| compound | symmetry | functional | theoretical band gap Eg [eV] |
|---|---|---|---|
| La3InGe | Fmmm, #69 | HSE03 | 0.00 |
| Sc2LiAl2 | P4/mbm | WC | 0.00 |